| Crystal | Space group | Method | Excess enthalpy over a mechanical mixture of I$\bar{4}$ CdZnSn$_{2}$As$_{4}$ and I$\bar{4}$ CdZnPb$_{2}$As$_{4}$ [meV atom⁻¹] |
|---|---|---|---|
| CdZnSnPbAs$_{4}$ | I$\bar{4}$, tetragonal | DFT (PBEsol) | 2.991 |